r²SCAN predicts that Cr1 Ta5 [C2/m] has an abs(m_spin) on Cr (SOC) of 0.64 μ_B.
r²SCAN gives V2Ru3Rh3 [Pmmm] a mean Bader charge on vanadium atoms of 1.24 e, a mean Bader charge on ruthenium atoms of -0.30 e and a mean Bader charge on rhodium atoms of -0.53 e.
r²SCAN predicts that Ga3 Mg1 Ni4 [R-3m] has a stiffness coefficient c11 of 261 GPa, a stiffness coefficient c12 of 112 GPa, a stiffness coefficient c13 of 86.3 GPa, a stiffness coefficient c33 of 251 GPa, a stiffness coefficient c44 of 45.2 GPa and a stiffness coefficient c14 of -29.2 GPa.
r²SCAN + SOC predicts that Co1 Ge1 Ni2 [P4/mmm] has an orbital moment of Ni for c-axis magnetisation of 0.027 μ_B, an orbital moment of Co for c-axis magnetisation of 0.060 μ_B, an orbital contribution to the Ni magnetic moment with spins oriented along the a axis of 0.022 μ_B and an orbital contribution to the Co magnetic moment with spins oriented along the a axis of 0.058 μ_B.
r²SCAN gives TaPd2Pt [I4/mmm] a DOS at the Fermi level of 0.37 per eV per atom.
r²SCAN gives Al1 Ga2 Sn1 [R-3m] a ⟨V_Bader⟩(Ga) of 21.4 Å^3, a ⟨V_Bader⟩(Al) of 13.2 Å^3 and a ⟨V_Bader⟩(Sn) of 24.4 Å^3.
r²SCAN predicts that Mg1 O6 Pt1 Ta1 [P42nm] has a Pt 5d projected DOS at the Fermi level (states/eV per Pt atom) of 0.77, a Ta 5d projected DOS at the Fermi level (states/eV per Ta atom) of 0.059 and an O 2p projected DOS at the Fermi level (states/eV per O atom) of 0.26.
r²SCAN predicts that O5 Pd1 Sr1 V1 [P-1] has a DOS effective mass md* of the conduction band of 12 m_e, a CB effective density of states at 300 K of 1.1e+21 per cm³, an energy difference from the first conduction band to the next with the same spin of 0.10 eV, an effective mass of a hole (m*h) of 3.1 m_e, a valence-band density-of-states effective mass of 7.0 m_e and an effective density of states for holes at T = 300 K of 4.7e+20 per cm³.
r²SCAN gives Au4 Nb5 Si4 [I4/m] a computed E_gap with SO coupling of 0.00 eV.
r²SCAN+rVV10 shifted to the HSE06 gap gives As1 Cl2 Cs5 Se4 [Amm2] a computed absorption onset relative to the band gap of 0.47 eV, a photon energy at which the direct absorption coefficient reaches 10 μm⁻¹ of 3.32 eV, a coefficient of direct absorption for 589 nm light of 0.00 per μm and an ideal solar cell efficiency η (thickness L = 0.5 μm, direct absorption) of 6.4 %.
r²SCAN gives Mg2 Rh2 Zn3 [C2/m] an ε2 at 0.5 eV excluding the intraband (Drude) term of 43, an ε2 at 0.75 eV excluding the intraband (Drude) term of 56, an ε2 at 1 eV excluding the intraband (Drude) term of 36, an ε2 at 1.25 eV excluding the intraband (Drude) term of 25, an ε2 at 1.5 eV excluding the intraband (Drude) term of 22 and an ε2 at 2 eV excluding the intraband (Drude) term of 17.
HSE gives C6H4N4O3Zn [P21/c] a computed band gap of 4.22 eV.
r²SCAN predicts that Ca2 Ga1 Rh2 Zn3 [Cm] has a stiffness coefficient c46 of 2.3 GPa.
r²SCAN gives Mo1 Rh6 V3 [P21/m] a V 3d orbital occupancy per atom of 3.8, a barycentre of the filled part of the V 3d band referenced to the Fermi energy of -2.02 eV, a Mo 4d orbital occupancy per atom of 5.2, a barycentre of the filled part of the Mo 4d band referenced to the Fermi energy of -2.63 eV, a Rh 4d orbital occupancy per atom of 8.2 and a barycentre of the filled part of the Rh 4d band referenced to the Fermi energy of -3.14 eV.
r²SCAN+rVV10 gives Bi1 La1 Pt1 [P63mc] a mean Bader charge on lanthanum atoms of 1.59 e, a mean Bader charge on platinum atoms of -1.26 e and a mean Bader charge on bismuth atoms of -0.33 e.
r²SCAN predicts that Ca8GaSn2 [C2/m] has an enthalpy of formation of -0.48 eV per atom.
r²SCAN+rVV10 predicts that Ca6Se5 [C2/m] has a DOS effective mass md* of the conduction band of 1.3 m_e, a CB effective density of states at 300 K of 3.9e+19 per cm³, an energy of the next conduction band above the lowest one of 0.45 eV, an effective mass of a hole (m*h) of 3.3 m_e, a valence-band density-of-states effective mass of 7.9 m_e and an effective density of states for holes at T = 300 K of 5.6e+20 per cm³.
r²SCAN predicts that Ir1 Mg1 O6 Y2 [P21/c] has a DOS effective mass md* of the conduction band of 14 m_e, a CB effective density of states at 300 K of 1.3e+21 per cm³, an energy difference from the first conduction band to the next with the same spin of 0.00 eV, an effective mass of a hole (m*h) of 5.1 m_e, a valence-band density-of-states effective mass of 9.8 m_e and an effective density of states for holes at T = 300 K of 7.7e+20 per cm³.
r²SCAN gives MnFeCoGe [F-43m] an unscreened free-carrier plasma energy ħω_p of 6.00 eV, an energy of the lowest-lying plasmon of 20.58 eV, a total solar absorptance of an opaque surface of 42 %, a visible light transmission (VLT) through a 10 nm film of 23 % and an interband ε2 averaged over 800–2500 nm of 14.
HSE predicts that I1 In1 O6 Sr1 [P-31c] has a computed smallest direct band-gap energy Eg,dir of 4.25 eV, a computed E_gap with SO coupling of 4.19 eV and a computed Eg^dir (with SOC) of 4.25 eV.
r²SCAN predicts that Ca1 Rh1 Sn1 [Pnma] (remark: metallic, and in good metals electrons carry most of the heat) has a Pugh's ratio B/G of 3.14, a longitudinal sound velocity of 4.23 km s⁻¹, a transverse wave speed cT of 2.00 km s⁻¹, a Debye-averaged speed of sound of 2.25 km s⁻¹, a θ_Debye of 240 K and a lower limit of lattice thermal conductivity of 0.59 W m⁻¹ K⁻¹.
r²SCAN gives Sc6ReO12 [R-3] an electron effective mass in the ab plane of 7.7 m_e and a c-axis electron effective mass of 5.8 m_e.
r²SCAN gives Bi1 Ti2 [Cmcm] a DOS at the Fermi level of 0.78 per eV per atom.
r²SCAN predicts that HfAgGa [P-6m2] has an ε2 at 0.5 eV excluding the intraband (Drude) term of 0.11, an ε2 at 0.75 eV excluding the intraband (Drude) term of 6.4, an ε2 at 1 eV excluding the intraband (Drude) term of 33, an ε2 at 1.25 eV excluding the intraband (Drude) term of 39, an ε2 at 1.5 eV excluding the intraband (Drude) term of 26 and an ε2 at 2 eV excluding the intraband (Drude) term of 19.